Simulation summary

| Formula | System | Method | Remark | Bond dissociation energy at 0 K [eV] |
|---|---|---|---|---|
| gas-phase dissociation SiMe2(NC4H8) → SiMe(NC4H8) + CH3 | ligand: pyrrolidino | r2SCAN-D4//ωB97X-D3(BJ) | not checked against measurements | 2.10 |
| bond scission in a free IrH(CO)4 molecule to form IrH(CO)3 and CO | - | ωB97M-V//ωB97X-D3(BJ) | not checked against measurements | 1.12 |
| the gas-phase dissociation 1,3,5-C6H3F3 → C6H2F3 (SMILES Fc1[c]c(F)cc(F)c1) + H | parent molecule: 1,3,5-trifluorobenzene | B2GP-PLYP-D3(BJ)//ωB97X-D3(BJ) | not checked against measurements | 5.05 |
| bond scission in a free Ir(CO)(N2) molecule to form Ir(N2) and CO | - | ωB97M-V//ωB97X-D3(BJ) | not checked against measurements | 2.74 |
| gas-phase dissociation CF3COMe → CF3 + CH3CO | parent molecule: 1,1,1-trifluoroacetone | B2GP-PLYP-D3(BJ)//ωB97X-D3(BJ) | not checked against measurements | 3.47 |
| gas-phase dissociation SnMeCl3 → SnMeCl2 + Cl | - | B2GP-PLYP-D3(BJ)//ωB97X-D3(BJ) | not checked against measurements | 3.73 |
| gas-phase bond fission of WCl5(SH) yielding WCl4(SH) + Cl | - | ωB97M-V//ωB97X-D3(BJ) | not checked against measurements | 1.57 |
| gas-phase dissociation acnac → CH3CCHC(O)CH3 + NMe | parent molecule: the neutral radical of the 4-methylamino-3-penten-2-onato ligand | r2SCAN-D4//ωB97X-D3(BJ) | not checked against measurements | 3.86 |
| gas-phase dissociation Mo(NtBu)H → Mo(NtBu) + H | - | CCSD(T)//ωB97X-D3(BJ) | not checked against measurements; some of this molecule's thresholds have a large triples correction; a ground state's spin is unsure; spin-contaminated | 2.90 |
| the gas-phase dissociation SnBr3I → SnBr2I + Br | - | PBE0-D3(BJ)//ωB97X-D3(BJ) | not checked against measurements | 2.88 |
| gas-phase dissociation InH(NEt2) → InH + NEt2 | - | CCSD(T)//ωB97X-D3(BJ) | not checked against measurements | 1.10 |
| the gas-phase dissociation AgCl(PMe3) → AgCl + PMe3 | - | r2SCAN-D4//ωB97X-D3(BJ) | not checked against measurements | 2.06 |
| gas-phase bond fission of CF3CH2I yielding CF3CHI + H | parent molecule: 1,1,1-trifluoro-2-iodoethane | B2GP-PLYP-D3(BJ)//ωB97X-D3(BJ) | not checked against measurements | 4.19 |
| gas-phase bond fission of CuF2 yielding CuF + F | - | PBE0-D3(BJ)//ωB97X-D3(BJ) | not checked against measurements | 3.81 |
| gas-phase dissociation AlCl(OEt) → AlCl + OEt | - | PBE0-D3(BJ)//ωB97X-D3(BJ) | not checked against measurements; a structure keeps a stray imaginary mode | 2.73 |
| gas-phase dissociation BCpCl2 → BCl2 + Cp | - | ωB97M-V//ωB97X-D3(BJ) | not checked against measurements | 3.69 |
| gas-phase dissociation SiF3(OSiMe3) → SiF2(OSiMe3) + F | - | B2GP-PLYP-D3(BJ)//ωB97X-D3(BJ) | not checked against measurements | 6.99 |
| gas-phase bond fission of SnCl2(NH3) yielding SnCl(NH3) + Cl | - | ωB97M-V//ωB97X-D3(BJ) | not checked against measurements | 4.17 |
| the gas-phase dissociation AsO2(OH) → AsO2 + OH | - | ωB97M-V//ωB97X-D3(BJ) | not checked against measurements | 3.14 |
| bond scission in a free RhH(CO)3 molecule to form RhH(CO)2 and CO | - | PBE0-D3(BJ)//ωB97X-D3(BJ) | not checked against measurements | 1.58 |
| gas-phase dissociation MoCl3(NEtMe) → MoCl2(NEtMe) + Cl | - | ωB97M-V//ωB97X-D3(BJ) | not checked against measurements | 3.39 |
| gas-phase dissociation Hf(NHMe)(OMe)3 → Hf(OMe)3 + NHMe | - | ωB97M-V//ωB97X-D3(BJ) | not checked against measurements | 4.18 |
| the gas-phase dissociation Mo(PF3)3 → Mo(PF3)2 + PF3 | - | ωB97M-V//ωB97X-D3(BJ) | not checked against measurements; a ground state's spin is unsure | 2.50 |
| bond scission in a free GaH3(C2H4) molecule to form GaH3 and C2H4 | - | B2GP-PLYP-D3(BJ)//ωB97X-D3(BJ) | not checked against measurements | 0.35 |